Computed values

| compound | system | functional | remark | net Bader charge of the hafnium atom in the ground state [e] | QTAIM charge of Hf in the presence of the core hole, including the hole's charge [e] |
|---|---|---|---|---|---|
| amorphous HfO2 with a surface OH density of 6.7 nm⁻² | surface Hf atom (bonded to 6 O and H, and to Si of the adsorbate; 1.6 Å below the adsorbate-free surface's top heavy atom) beside intact adsorbed SiH2, adsorption density 0.84 nm⁻² | r2SCAN on r2SCAN+rVV10 geometries | one small patch, and a learned potential made the glass; at best metastable, as a reacted form is lower; a bond of the surface opens | 2.46 | 2.41 |